Calculated properties

[DFT (r2SCAN)] monoclinic Na2CaPuO4 (P2/m): ΔEf = -2.75 eV/atom
[r²SCAN+rVV10] orthorhombic Sr4N2Te (Cmcm): ΔEf = -1.06 eV/atom
[DFT (r2SCAN)] hexagonal La3CuIn3Ge2 (P-62m): ΔEf = -0.71 eV/atom
[DFT (r2SCAN)] Y5Ga3 (P63/mcm): ΔEf = -0.58 eV/atom
[DFT (r2SCAN)] rhombohedral BiMgRh2O6 (R3): ΔEf = -1.36 eV/atom
[DFT (r2SCAN)] cubic La4CuGa12 (Im-3m): ΔEf = -0.53 eV/atom
[r²SCAN+rVV10] monoclinic Ba6BiTe2I3 (C2/m): ΔEf = -1.79 eV/atom
[DFT (r2SCAN)] ZrNiAuAl (P-3m1): ΔEf = -0.64 eV/atom
[r²SCAN+rVV10] triclinic C12H8AgF6N6P (P-1): ΔEf = -0.50 eV/atom
[DFT (r2SCAN)] orthorhombic Pb2BiVO6 (Pnma): ΔEf = -1.79 eV/atom
[DFT (r2SCAN)] tetragonal lead fluoroberyllate (I4_1/amd): ΔEf = -3.03 eV/atom
[r²SCAN+rVV10] Sr2CaAlO (P4/mmm): ΔEf = -1.34 eV/atom
[DFT (r2SCAN)] tetragonal AlRhO4 (I4_1md): ΔEf = -1.79 eV/atom
[r²SCAN+U+rVV10] triclinic TlWH2Cl8 (P-1): ΔEf = -0.88 eV/atom
[DFT (r2SCAN)] tetragonal ordered FeGa0.5Al0.5 (P4/mmm): ΔEf = -0.19 eV/atom
[r²SCAN+rVV10] monoclinic Rb2Y2HfSe6 (C2/m): ΔEf = -1.90 eV/atom